Simulation summary

We ran r2SCAN+SOC on CrMn3Ni12 in P4/mmm and found that its orbital moment of Cr for c-axis magnetisation is 0.010 Bohr magnetons and its orbital moment μL of Cr for spins parallel to the a axis is 0.009 Bohr magnetons.
When Pt₂CrSe₆ in C2/m, #12 is calculated with r2SCAN+SOC, the orbital magnetic moment of chromium with spins along [301] is -0.016 Bohr magnetons and the Cr orbital moment for magnetization along the b axis is -0.018 Bohr magnetons.
We ran r2SCAN+SOC on Y2CoRh in P4/mmm and found that its orbital moment of Y for c-axis magnetisation is -0.007 Bohr magnetons, its orbital moment of Rh for c-axis magnetisation is 0.023 Bohr magnetons, its orbital moment μL of Y for spins parallel to the a axis is -0.006 Bohr magnetons and its orbital moment μL of Rh for spins parallel to the a axis is 0.005 Bohr magnetons.
We ran r2SCAN+SOC on WCrNiIr in Pmmm, #47 and found that its W orbital moment for magnetization along the b axis is -0.023 Bohr magnetons, its Cr orbital moment for magnetization along the b axis is 0.018 Bohr magnetons, its Ir orbital moment for magnetization along the b axis is 0.017 Bohr magnetons and its orbital moment μL of W for spins parallel to the a axis is -0.032 Bohr magnetons.